Calculated properties

r2SCAN predicts that an O atom (bonded to 1 In and 3 Zn; 3.79 Å from the defect) at two interstitial H from a split H2 (charge 0; as one H on metal and a hydroxyl; the metals nearest to either H are Zn at 1.6 Å, Zn at 2.3 Å, Zn at 2.4 Å, Zn at 2.4 Å and Zn at 2.6 Å) in amorphous In-Zn oxide (In:Zn = 1:3) (remark: not checked against measurements; a learned potential made the glass; with the core hole its sign may differ) has an O 1s binding energy shift in the initial-state approximation, relative to the O mean in the pristine film of 0.08 eV and an initial-state O 1s core-level binding energy shift relative to the same atom in the defect-free structure of 0.04 eV.
HISS predicts that H_i in a-In-Sc-O (In:Sc = 5:1) (Fermi energy at E_C, chemical potential set by ½H2) (remark: a learned potential made the glass; not checked against measurements; some of its traps are shallow in r2SCAN, and may ionise in a larger cell) has a σ of the defect formation energy E^f over all sampled sites for q = -1 of 0.46 eV.
r²SCAN+rVV10 gives a single F adatom on bare rutile TiO2(110) (remark: may depend on the cell and k-mesh; depends on the slab's thickness) a nearest Ti neighbor distance at the minimum-energy binding site of 1.75 angstrom, a height h at the preferred adsorption site, above the top atom of the clean surface of 0.79 angstrom, a Bader charge at the most stable site of -0.59 e and an abs(m_s) of the adatom from Hirshfeld partitioning, lowest-energy adsorption site of 0.00 Bohr magnetons.
detailed balance with unit sticking on r²SCAN+rVV10//rev-vdW-DF2 predicts that Al(C2H5)2Cl on the Al/Sc-terminated (111) surface of Al3Sc (remark: the same calculation in rev-vdW-DF2 missed its lab check on binding energies) has a log10 of the desorption rate constant in s⁻¹ at 200 °C of -0.7 and a log10 of the desorption rate constant in s⁻¹ at 300 °C of 2.4.